- wurtzite aluminum nitride in P63mc, Sc_Al-Be_Al associate, charge -1, atom: Be with 4 N at 1.78 to 1.92 Å, part of the defect: r2SCAN ΔSCF (remark: such values missed their lab check, which had only other elements; functionals differ on Be's initial-state shifts) initial-state component of the Be 1s XPS chemical shift, referenced to beryllium substituting for aluminum in the -1 charge state 0.01 eV, core-hole screening contribution to the Be 1s binding-energy shift with respect to substitutional Be_Al with charge -1 -0.01 eV